According to r2SCAN+rVV10, Ga9As8N [P1, #1] has a ΔHf of -0.39 eV/atom. At the HSE06+D3 level, Y3AlS6 [Cmc21] shows a ΔHf of -2.15 eV/atom. According to r2SCAN+rVV10, Bi(IO3)(SeO4) [P21/c] has a ΔHf of -0.81 eV/atom. At the r²SCAN level, TaVN2 (tantalum vanadium nitride) [P-6m2, #187] shows a ΔHf of -1.29 eV/atom. According to r2SCAN+rVV10, Mg3CdSb8 (magnesium cadmium antimonide) [C222, #21] has a ΔHf of -0.19 eV/atom. According to r2SCAN+U, FePd9O10 (iron palladium oxide) [P2/m, #10] has a ΔHf of -0.73 eV/atom. According to r²SCAN, La8NiRh5 [I-4] has a ΔHf of -0.66 eV/atom. At the r2SCAN+rVV10 level, K2ZnV2O7 [P-421m] shows a ΔHf of -2.44 eV/atom. At the r2SCANh level, Ge3Si [P-4m2, #115] shows a ΔHf of 0.01 eV/atom. At the r2SCAN+rVV10 level, Rb3Ag2GaS4 (rubidium silver gallium sulfide) [Pna21, #33] shows a ΔHf of -0.96 eV/atom. At the revTPSS level, Ta7W intermetallic [Pm-3, #200] shows a ΔHf of 0.04 eV/atom. At the r²SCAN level, Hf3ZrNb2Al2 intermetallic [P-6m2, #187] shows a ΔHf of -0.14 eV/atom. At the r2SCAN+rVV10 level, Ge5As4P25 [C2] shows a ΔHf of 0.00 eV/atom. At the r²SCAN level, Cr3Co2SiN [Fd-3m] shows a ΔHf of -0.36 eV/atom. According to r²SCAN, Zr5Sb3 (zirconium antimonide) [P63/mcm, #193] has a ΔHf of -0.77 eV/atom. According to r2SCAN+rVV10, Sr2CeS4 (strontium cerium sulfide) [Pbam, #55] has a ΔHf of -2.29 eV/atom. According to r2SCAN+rVV10, MoFeSi (molybdenum iron silicide) [F-43m, #216] has a ΔHf of -0.22 eV/atom. According to r2SCAN+rVV10, GeSbSe [C2/m, #12] has a ΔHf of -0.10 eV/atom. According to r²SCAN, Al4BCP [Imma, #74] has a ΔHf of -0.24 eV/atom. According to r²SCAN, Zr5Si3O [P63/mcm, #193] has a ΔHf of -1.39 eV/atom. At the r²SCAN level, Ta2Mo4C3N3 [Imm2, #44] shows a ΔHf of -0.64 eV/atom. At the r²SCAN level, Sc7O2N5 [Immm] shows a ΔHf of -2.55 eV/atom. According to GGA-PBEsol, HfTiCuGa2Al3 [Pmm2, #25] has a ΔHf of -0.43 eV/atom. According to r2SCAN+rVV10, In2Ge3SiS2 [P3m1] has a ΔHf of -0.33 eV/atom. At the r²SCAN level, YSc2Al9H8 (yttrium scandium aluminum hydride) [Cm, #8] (non-spin-polarized) shows a ΔHf of -0.19 eV/atom. According to GGA-PBEsol, RuBe4Al [F-43m] has a ΔHf of -0.39 eV/atom. At the r2SCAN+rVV10 level, Cu2Sb2Se3 [P21/m, #11] shows a ΔHf of -0.18 eV/atom. At the r²SCAN level, MnFeB3 (manganese iron boride) [Cmcm, #63] shows a ΔHf of -0.29 eV/atom. According to r²SCAN, CeTa3S6 [R32] has a ΔHf of -1.58 eV/atom. According to r²SCAN, Zr4RhN2 (zirconium rhodium nitride) [I4/mmm, #139] has a ΔHf of -1.34 eV/atom. According to r²SCAN, LiBe2AlSe4 (lithium beryllium aluminum selenide) [I-4, #82] has a ΔHf of -1.06 eV/atom. According to r²SCAN, W3SiC [Cmcm, #63] has a ΔHf of 0.04 eV/atom.